V migration by the interstitial mechanism in HfN (Fm-3m) was studied in r2SCAN (remark: not checked against measurements), where its migration barrier (in all three dimensions) equals 0.88 eV and its solution energy at the highest saddle (against bulk V) equals 9.45 eV.
Within RPBE at r2SCAN's lattice, the oxygen-silicon pair (O_P–Si_In) in InP (indium phosphide) (charge 0, Cs symmetry, local vibrational mode: the 3rd highest of 8) is found to have a harmonic wavenumber (64-site cell, one k-point) of 396 cm-1.
The vacancy-hydrogen pair (V_O–H_i) in tetragonal ZrSiO4 (zirconium silicate) (No. 141) (charge 0, spin 1/2, about Cs symmetry, nucleus: Zr with 7 O at 2.14 to 2.29 Å, with the most spin) was studied in DD-PBE0 on HSE06 geometries (remark: hardly checked against measurements for such a metal; this charge is never the stable one; the orbital term is left out, and may be large; the isotropic part lacks core polarization), where its axial ⁹¹Zr hyperfine coupling b (A∥ = a + 2b) equals -16.3 MHz.
Within r2SCAN on r2SCAN+rVV10 geometries, reacted SiH3Cl (split into SiH3 (on O) and Cl (on Hf)) on amorphous HfO2 surface at a coverage of 6.7 OH per nm² (at a coverage of 0.84/nm²) (remark: one small patch, and a learned potential made the glass; other products may be lower) is found to have a shift of the vacuum level by the adsorbate (relative to the adsorbate-free surface) of 0.56 eV.